First-principles data

Calculations on Ra2Pd2Cd (Immm) with r2SCAN yield a formation energy of -0.44 eV per atom. With HSE06, we obtain for ZnCN2 (I-42d) a formation energy of -0.09 eV per atom. Calculations on CsLiCd2Bi2 (P-3m1) with r2SCAN yield a formation energy of -0.40 eV per atom. With PBE, we obtain for YIr4Cd (F-43m) a formation energy of -0.36 eV per atom. With PBEsol, we obtain for SrCaZr2O6 (R3) a formation energy of -3.36 eV per atom. Calculations on MgO2 (Pa-3) with r2SCAN+rVV10 yield a formation energy of -1.93 eV per atom. When it is measured, the formation enthalpy is -148.9 kcal/mol (298 K). Calculations on Na2MgSi (P63/mmc) with r2SCAN yield a formation energy of -0.09 eV per atom. With PBE, we obtain for Ca3Cu2N3 (I4/mmm) a formation energy of -0.54 eV per atom. With r2SCAN+rVV10, we obtain for LiAgSnS3 (Cc) a formation energy of -0.68 eV per atom. With r2SCAN, we obtain for ScPdGa (Pnma) a formation energy of -0.89 eV per atom. Calculations on KGeAs (P63mc) with r2SCAN yield a formation energy of -0.40 eV per atom. With r2SCAN, we obtain for Mg2InGa (Pmmm) a formation energy of -0.13 eV per atom. Calculations on IrIn3 (Pnma) with r2SCAN yield a formation energy of -0.27 eV per atom. Calculations on GaSbO4 (Cmmm) with HSE06 yield a formation energy of -1.64 eV per atom. With r2SCAN, we obtain for Rb2Al2Sb2O7 (P-3m1) a formation energy of -2.33 eV per atom. Calculations on SrAgO2 (P3112) with r2SCAN yield a formation energy of -1.51 eV per atom. With r2SCAN, we obtain for LaCd2SbO6 (R3) a formation energy of -2.03 eV per atom. With r2SCAN, we obtain for SrY5As4 (R-3m) a formation energy of -1.40 eV per atom. Calculations on CaRhSi (Pnma) with r2SCAN yield a formation energy of -0.85 eV per atom. With r2SCAN, we obtain for SrPd2Ag3 (Amm2) a formation energy of -0.35 eV per atom. Calculations on SrMoO4 (I41/amd) with r2SCAN yield a formation energy of -2.73 eV per atom. As measured, SrMoO4 (tetragonal, I41/a) has a formation enthalpy of -1549.3 kJ/mol (298 K). Calculations on Sr3PbSe (P4/mmm) with r2SCAN+rVV10 yield a formation energy of -1.15 eV per atom. With r2SCAN, we obtain for SrPdH2 (P4/mbm) a formation energy of -0.59 eV per atom. With PBE, we obtain for LaPd2B2C (I4/mmm) a formation energy of -0.52 eV per atom.